the second intermediate in the aqueous cleavage of the Si-F bond of Si(OH)3-F by water (4 further explicit waters, in pure water, associative path; at this point: adduct) was studied in ωB97M-V/SMD//B3LYP-D4, where its Si–F(leaving group) Wiberg bond index equals 0.48, its IAO partial charge of the central Si equals 1.92 e and its q$_{IAO}$(leaving F) equals -0.66 e.